Simulation summary

## O vacancy near the interface of nitrided SiO2 on 4H-SiC(11-20), 0.6 Å deep in the a-SiO2 layer measured from interface 1, bonded to 2 Si
HSE06 hybrid DFT results
remark: one site in one model; one charge is only metastable; the defect moves or rebonds away from this site; this method missed its lab check; includes rebonding
vertical level above valence band of 4H-SiC (charge -2 to -1): 2.54 eV
relaxation energy after the vertical transition (charge -2 to -1): 0.82 eV
mass-weighted displacement ΔQ between the charge states (-1/-2): 11.5 amu^½ Å